r2SCAN meta-GGA run on BaSrHfPtO6 (Cm) finished: mean distance from Sr to its 5 nearest neighbours = 2.754 Å, mean distance from Ba to its 5 nearest neighbours = 2.798 Å